Calculated properties

According to r²SCAN+rVV10, Bi2CuS3 (P-1) has an electrons per atom (filled shells, Bi 6s) of 1.9, a band centre from the valence band top (filled shells, Bi 6s) of -10.85 eV, an electrons per atom (filled shells, Bi 6p) of 2.4, an electrons per atom (filled shells, Cu 3d) of 9.7, a band centre from the valence band top (filled shells, Cu 3d) of -2.53 eV and an electrons per atom (filled shells, S 3p) of 4.7.
According to r2SCAN, K2MgMo2O8·2H2O (P-1) has a quadrupole coupling size (Mg) of 1.78 MHz, a highest NQR line (Mg) of 0.495 MHz, a field gradient Vzz (Mo) of 2.44 ×10²¹ V/m², a field gradient's asymmetry (Mo) of 0.36, a quadrupole coupling size (Mo) of 1.30 MHz and a highest NQR line (Mo) of 0.380 MHz.
At the r²SCAN+rVV10 level, Y6Pt2Te3S (C2/m) shows an absorption of a small sphere in water (400 to 700 nm) of 11 μm²/μm³ and an absorption of a small sphere in water (700 to 1350 nm) of 14 μm²/μm³.
According to r2SCAN, Y3RuZn2 (Cmmm) has a nearest neighbours (Y–Ru) of 2.95 Å and a nearest neighbours (Y–Zn) of 3.00 Å.
At the r²SCAN+rVV10 level, YZrBi (P4/nmm) shows a permittivity at 633 nm (ε1) of 4.6 and a permittivity at 633 nm (ε2) of 11.
According to r2SCAN, CaZr5N6 (C2/m) has a mean Bader charge (Ca) of 1.35 e, a mean Bader charge (Zr) of 2.06 e and a mean Bader charge (N) of -1.94 e.
According to r2SCAN, NiAuZn (I4mm) has a field gradient Vzz (Ni) of 0.28 ×10²¹ V/m², a field gradient's asymmetry (Ni) of 0.00, a quadrupole coupling size (Ni) of 1.11 MHz, a highest NQR line (Ni) of 0.555 MHz, a field gradient Vzz (Zn) of 0.23 ×10²¹ V/m² and a field gradient's asymmetry (Zn) of 0.00.
At the r2SCAN level, Cu4Au3 (I4/mmm) shows a plasma frequency of 7.78 eV, a rms Fermi velocity of 10.7 ×10⁵ m/s, a resistivity times mean free path of 8.92 ×10⁻¹⁶ Ω m², a lowest plasma frequency of 7.48 eV, a highest plasma frequency of 7.92 eV and a resistivity times mean free path along best axis of 8.52 ×10⁻¹⁶ Ω m².
At the r2SCAN level, ScCuGe (Pnma) shows an interband ε2 (0.5 eV) of 21, an interband ε2 (0.75 eV) of 25, an interband ε2 (1 eV) of 26, an interband ε2 (1.25 eV) of 26, an interband ε2 (1.5 eV) of 27 and an interband ε2 (2 eV) of 22.
According to r2SCAN, Rh4Zn3Sb (I4/mmm) has a nearest neighbours (Rh–Zn) of 2.59 Å and a nearest neighbours (Rh–Sb) of 2.64 Å.
According to r2SCAN, Zr13S24 (P-1) has an elastic constant (C11) of 76.0 GPa, an elastic constant (C12) of 29.5 GPa, an elastic constant (C13) of 27.4 GPa, an elastic constant (C22) of 85.3 GPa, an elastic constant (C23) of 28.8 GPa and an elastic constant (C33) of 90.2 GPa.
According to HSE06, Nd2AlVO6 (P21/c) (remark: 4f moments left out) has a sizes of the largest moments within atomic spheres (V) of 1.50 μB.
At the r2SCAN level, Ta6Ru5Rh (C2/m) shows an interband ε2 (3 eV) of 25 and an interband ε2 (5 eV) of 16.
According to r²SCAN+rVV10, BaSb2S4 (Cmcm) has an energy above hull of 102 meV/atom, a cohesive energy of 3.79 eV/atom, a density of 4.70 g/cm³ and a formation energy with spin-orbit coupling of -0.905 eV/atom.
At the r2SCAN level, SrAgZn2Sn (Imm2) shows a bulk modulus of 57 GPa.
At the r2SCAN level, Sc2FeGa8 (P4/mmm) shows a net magnetic moment of 0.00 μB per atom.